When an O atom (neighbours In at 2.05 Å (which has 4 O), In at 2.12 Å (6 O), In at 2.20 Å (5 O); 2.12 Å from the defect) at an O vacancy (charge +2; the missing O was bonded to 4 In; nearest metals In at 2.2 Å, In at 2.5 Å, In at 2.9 Å, In at 3.0 Å and In at 3.6 Å) in amorphous In₂O₃ is calculated with r²SCAN with half a core hole (remark: such values missed their lab check; a learned potential made the glass), the O K-edge absorption onset shift relative to the same atom without the defect is -0.36 eV and the defect-induced shift of the same atom's O K-edge absorption centroid is -0.59 eV.
When an O atom (of a hydroxyl; neighbours Zn at 1.98 Å (which has 4 O), Zn at 1.99 Å (5 O), In at 2.13 Å (5 O); H at 1.030 Å; 1.03 Å from the defect) at interstitial H (charge +1; as a hydroxyl; nearest metals Zn at 2.4 Å, Zn at 2.5 Å, Zn at 2.6 Å, Ga at 2.6 Å and In at 2.6 Å) in amorphous InGaZnO₄ generated with a cooling rate of 270 K/ps is calculated with r²SCAN with a full core hole (remark: such values missed their lab check; a learned potential made the glass), the O K-edge absorption onset shift relative to the same atom without the defect is 2.04 eV and the defect-induced shift of the same atom's O K-edge absorption centroid is 1.49 eV.
When an O atom (of a hydroxyl; neighbours Zn at 1.97 Å (which has 5 O), In at 2.31 Å (5 O), In at 2.34 Å (5 O); H at 0.998 Å; 1.0 Å from the defect) at interstitial H (charge +1; as a hydroxyl; nearest metals Zn at 2.3 Å, Zn at 2.3 Å, In at 2.6 Å, In at 2.9 Å and In at 3.0 Å) in amorphous In-Ga-Zn-O (In:Ga:Zn = 3:1:2) is calculated with r²SCAN with half a core hole (remark: such values missed their lab check; a learned potential made the glass), the O K-edge absorption onset shift relative to the same atom without the defect is 1.71 eV and the defect-induced shift of the same atom's O K-edge absorption centroid is 1.52 eV.
When an O atom (neighbours Zn at 1.91 Å (which has 4 O), Zn at 1.93 Å (4 O), Zn at 2.02 Å (3 O), Zn at 2.14 Å (3 O); 2.83 Å from the defect) at an O vacancy (charge 0; the missing O was bonded to 4 Zn; nearest metals Zn at 1.7 Å, Zn at 1.9 Å, Zn at 1.9 Å, Zn at 3.0 Å and In at 3.4 Å) in amorphous In-Ga-Zn-O (In:Ga:Zn = 1:1:4) is calculated with LAK with a full core hole on r²SCAN geometries (remark: such values missed their lab check; a learned potential made the glass), the O K-edge absorption onset shift relative to the same atom without the defect is -0.71 eV and the defect-induced shift of the same atom's O K-edge absorption centroid is -0.13 eV.
When an O atom (neighbours Ga at 1.86 Å (which has 3 O), Ga at 1.94 Å (5 O), In at 2.07 Å (7 O); 3.32 Å from the defect) at an O vacancy (charge 0; the missing O was bonded to 1 In and 2 Ga; nearest metals Ga at 1.6 Å, In at 1.6 Å, Ga at 2.7 Å, Ga at 3.0 Å and In at 3.2 Å) in a-In-Ga-O (cation ratio In:Ga = 1:1) is calculated with r²SCAN with a full core hole (remark: such values missed their lab check; a learned potential made the glass), the O K-edge absorption onset shift relative to the same atom without the defect is -0.39 eV and the defect-induced shift of the same atom's O K-edge absorption centroid is -0.10 eV.
When an O atom (neighbours Ga at 1.89 Å (which has 5 O), In at 2.03 Å (4 O), In at 2.17 Å (5 O); 2.61 Å from the defect) at an O vacancy (charge +2; the missing O was bonded to 4 In; nearest metals In at 2.4 Å, Ga at 2.4 Å, In at 2.6 Å, In at 2.7 Å and In at 2.7 Å) in amorphous In-Ga-Zn oxide (In:Ga:Zn = 3:1:1) is calculated with LAK with a full core hole on r²SCAN geometries (remark: such values missed their lab check; a learned potential made the glass; the structure isn't a minimum in HSE06), the O K-edge absorption onset shift relative to the same atom without the defect is -0.06 eV and the defect-induced shift of the same atom's O K-edge absorption centroid is -0.18 eV.
When an O atom (neighbours Ga at 1.85 Å (which has 4 O), Ga at 1.88 Å (4 O), Ga at 1.92 Å (4 O); 2.38 Å from the defect) at an O vacancy (charge +2; the missing O was bonded to 3 Ga; nearest metals Ga at 2.4 Å, Ga at 2.4 Å, Ga at 3.0 Å, Ga at 3.2 Å and Ga at 3.5 Å) in amorphous Ga₂O₃ is calculated with LAK with a full core hole on r²SCAN geometries (remark: such values missed their lab check; a learned potential made the glass; includes a lasting rearrangement of the glass), the O K-edge absorption onset shift relative to the same atom without the defect is 0.02 eV and the defect-induced shift of the same atom's O K-edge absorption centroid is -0.53 eV.
We ran LAK with a full core hole on r²SCAN geometries on an O atom (neighbours Zn at 1.89 Å (which has 4 O), Zn at 1.96 Å (4 O), In at 2.05 Å (4 O), In at 2.62 Å (6 O); 1.84 Å from the defect) at an O vacancy (charge +2; the missing O was bonded to 2 In, 1 Ga and 1 Zn; nearest metals Zn at 2.0 Å, In at 2.2 Å, Ga at 2.3 Å, In at 2.6 Å and Zn at 3.1 Å) in amorphous In-Ga-Zn-O (In:Ga:Zn = 4:2:3) (remark: such values missed their lab check; a learned potential made the glass) and found that its O K-edge absorption onset shift relative to the same atom without the defect is -0.24 eV and its defect-induced shift of the same atom's O K-edge absorption centroid is -0.54 eV.
When an O atom (of a hydroxyl; neighbours In at 2.17 Å (which has 5 O), Zn at 2.26 Å (6 O), In at 2.27 Å (5 O); H at 0.971 Å; 0.97 Å from the defect) at interstitial H (charge +1; as a hydroxyl; nearest metals In at 2.5 Å, In at 2.6 Å, Zn at 2.7 Å, In at 2.8 Å and Zn at 2.8 Å) in amorphous In-Ga-Zn-O (In:Ga:Zn = 1:1:2) is calculated with r²SCAN with half a core hole (remark: such values missed their lab check; a learned potential made the glass), the O K-edge absorption onset shift relative to the same atom without the defect is 2.24 eV and the defect-induced shift of the same atom's O K-edge absorption centroid is 1.41 eV.
When an O atom (neighbours Zn at 1.93 Å (which has 4 O), Zn at 1.96 Å (2 O), Zn at 1.97 Å (5 O), In at 2.12 Å (5 O); 3.06 Å from the defect) at an O vacancy (charge 0; the missing O was bonded to 1 In and 3 Zn; nearest metals Zn at 1.4 Å, Zn at 1.8 Å, Zn at 1.9 Å, In at 2.3 Å and Zn at 3.0 Å) in a-In-Zn-O (cation ratio In:Zn = 1:1) is calculated with LAK with a full core hole on r²SCAN geometries (remark: such values missed their lab check; a learned potential made the glass), the O K-edge absorption onset shift relative to the same atom without the defect is -0.12 eV and the defect-induced shift of the same atom's O K-edge absorption centroid is 0.05 eV.